Calculated properties

r2SCAN meta-GGA predicts that the (102) surface of BaLaPd2O4 (space group P4/mmm) has a work function of 3.9 eV. r2SCAN meta-GGA predicts that Be2Ge2As3P (space group C2) has a bulk modulus of 80 GPa. r2SCAN meta-GGA predicts that CuNb<sub>3</sub>O<sub>8</sub> (space group P-1) (temperature: 300) has a lattice thermal conductivity in its best direction at 300 K by the Boltzmann equation in r2SCAN of 7.99 W/(m K), a mean lattice thermal conductivity with one isotope of each element at 300 K by the Boltzmann equation in r2SCAN of 5.72 W/(m K), a share of the heat-carrying phonons' scattering that is by four-phonon collisions at 300 K by the Boltzmann equation in r2SCAN of 10.3 %, a free path beyond which half of the heat is carried at 300 K by the Boltzmann equation in r2SCAN of 12.0 nm, a lattice thermal conductivity along a at 300 K by the Boltzmann equation in r2SCAN of 7.05 W/(m K) and a lattice thermal conductivity along b at 300 K by the Boltzmann equation in r2SCAN of 7.41 W/(m K). r2SCAN+U predicts that NiPtO<sub>3</sub> (space group C2/m) has a theoretical least direct gap of 1.87 eV. HSE06 hybrid DFT predicts that MoNOF<sub>7</sub> (space group R3m) has a theoretical band gap of 4.4 eV. r2SCAN+U predicts that KCoMn<sub>2</sub>O<sub>6</sub> (space group Cmcm) has a shear modulus of 38 GPa and a Young's modulus of 98 GPa. r2SCAN meta-GGA predicts that a (0 0 1)-oriented surface of Y<sub>5</sub>SiS<sub>4</sub> (space group I4/m) has a work function of 2.6 eV. Meep, on r2SCAN+rVV10 with the gap of HSE06 predicts that Sb<sub>2</sub>TeSe<sub>2</sub> (space group R3m) has a wire-grid extinction ratio at 193 nm of 6.5 dB and a wire-grid transmittance at 193 nm of 20 %. Boltzmann equation in PET-MAD, on a structure that the potential relaxed and DFT didn't predicts that CsVO3 (space group Pbcm) (temperature: 300) has a mean width of the phonons, as a share of their frequency, at 300 K by the Boltzmann equation in a learned potential of 10.82 %. r2SCAN+rVV10 predicts that CuAlOTe (space group P4/nmm) (remark: the magnetic order is undecided) has a largest atomic moment of 0.06 μB, a magnetisation of 0.08 T and a size of the spin polarisation at Fermi level of 36 %. r2SCAN meta-GGA predicts that a (1 1 0)-oriented surface of Suzuki-type Li<sub>6</sub>MgBr<sub>8</sub> has a surface energy of 0.3 J/m². r2SCAN meta-GGA gives Cu<sub>7</sub>S<sub>3</sub>Cl<sub>4</sub> (space group Cm) a contrast of the reflectance between polarisations at 555 nm of 5 points.